Formula, Case, Theory, Remark, Result
elementary step RuO2* → RuO* + O* on CO-covered Ru(0001) with 3.9 preadsorbed CO per nm², in-plane cell area 1.02 nm², RPBE//rev-vdW-DF2, -, activation barrier from the adsorbed reactant 0.61 eV; reverse activation barrier from the separately adsorbed products 0.79 eV
Si(CH3)3(OH)* → Si(CH3)2(OH)* + CH3* on Mo(110), -, optB88-vdW//rev-vdW-DF2, the same calculation in rev-vdW-DF2 missed its lab check; the saddle is mainly another motion than the bond's breaking, activation barrier from the adsorbed reactant 0.76 eV; energy of the transition state relative to the gas-phase reactant -0.32 eV